DFT results

Q: What does rVV10 give for Ta2CS2 in C2/m, No. 12?
A: The density of states within about 0.4 eV of the Fermi level is 0.266 states/eV per atom.

Q: What does HISS give for Fe substituting for Ni (11-fold site) in Ni2Ge in P63/mmc (1 in 24)?
A: The density of states within about 0.4 eV of the Fermi level is 0.344 states/eV per atom, the spin polarisation near the Fermi level is 2.04 %, the net spin moment of the cell is 2.32 μB and the largest spin moment on one atom is 2.788 μB.

Task: estimate the r²SCAN result for a neutral Bi-on-Y antisite (site 1 of 2) in Y8Sn5Bi in I-4 (28-atom cell).
Answer: density of states within about 0.4 eV of the Fermi level 0.449 states/eV per atom

Task: estimate the LDA result for a neutral lithium interstitial defect (Li_i) in SnSi5 in Cmc2_1, No. 36 (supercell size: 36 atoms).
Answer: density of states within about 0.4 eV of the Fermi level 0.175 states/eV per atom